CuFeCrO4 (space group Imma) / r2SCAN+U / crystallographic density D_x: 5.36 g/cc
triclinic CsAgCrO₄ (space group #1) / r²SCAN / crystallographic density D_x: 4.31 g/cc / E_hull (compound itself excluded from the hull): 35 meV per atom / cohesive energy (E_coh): 4.26 eV/atom
half-Heusler LiMgAs / GGA-PBE / volume: 19.9 Å^3/atom
behierite (tantalum orthoborate) / evGW0 / computed bandgap: 5.74 eV